crystal	space group	functional	result
Cs2Ni2PdS4	No. 69	r2SCAN+SOC	r2SCAN gap with the coupling 1.24 eV
Rb4MnF6	No. 167	r2SCAN+U	elastic constant (C11) 47.6 GPa; elastic constant (C12) 20.9 GPa; elastic constant (C13) 18.9 GPa; elastic constant (C33) 71.1 GPa; elastic constant (C44) 16.4 GPa; elastic constant (C14) -0.8 GPa
HgAsP	No. 1	r2SCAN shifted to the HSE06 gap	computed onset above band gap 0.32 eV; onset of direct absorption at 10 per μm 1.33 eV; direct absorption at 589 nm 53 per μm; efficiency of an ideal solar cell 0.5 μm thick by direct absorption 11.2 %
C13H16N4PtS4	No. 2	r2SCAN+rVV10	electrons per atom (filled shells, C 2p) 2.6; band centre from the valence band top (filled shells, C 2p) -6.44 eV; electrons per atom (filled shells, S 3p) 4.2; band centre from the valence band top (filled shells, S 3p) -3.96 eV